{"compound": "Fe4CoPdMn2", "space_group": "I4/mmm", "method": "PBEsol", "remark": "doubtful", "density of states within about 0.2 eV of the Fermi level [states/eV per atom]": 1.179, "spin polarisation near the Fermi level [%]": -1.03, "largest spin moment on one atom [μB]": 1.796}
{"compound": "PtSi4", "space_group": "#68", "system": "at a pressure of 7.5 GPa", "method": "HSE12s", "density of states within about 0.2 eV of the Fermi level [states/eV per atom]": 0.067}
{"compound": "ordered AuInS1.5Te0.5", "space_group": "#5", "method": "M06", "computed smallest direct gap [eV]": 2.173}
{"compound": "A15 Mo3Si", "space_group": "Pm-3n", "system": "-1.5% uniaxial strain along [001]", "method": "PBEsol", "remark": "doubtful", "density of states within about 0.2 eV of the Fermi level [states/eV per atom]": 0.492}
{"compound": "AlGaS2Se", "space_group": "#36", "system": "biaxially strained by -1.6% in the (010) plane", "method": "r2SCAN+D3(BJ)", "volume [Å³ per atom]": 20}
{"compound": "AuVS2", "space_group": "#166", "method": "r2SCAN", "formation energy [eV per atom]": -0.7}
{"compound": "MgSnH6", "space_group": "#148", "method": "r2SCAN", "volume [Å³ per atom]": 11}
{"compound": "PtZr3Se6Te2", "space_group": "P3m1", "system": "at 4.5 GPa", "method": "rev-vdW-DF2", "volume [Å³ per atom]": 23}
{"compound": "MgZn5Se2Te4", "space_group": "#156", "system": "biaxially strained by -2.4% in the (0001) plane", "method": "DD-RSH-CAM", "computed band gap [eV]": 1.8}
{"compound": "SnSeO", "space_group": "P31", "system": "+1% biaxial strain in the (0001) plane", "method": "B1WC", "computed smallest direct gap [eV]": 2.281}
{"compound": "SnWO5", "space_group": "#5", "method": "PBEsol", "mean electron effective mass [electron masses]": 1.20}
{"compound": "Cd2SnMgO4", "space_group": "#44", "method": "MACE-MPA-0 (machine-learned potential)", "formation energy [eV per atom]": -1.4}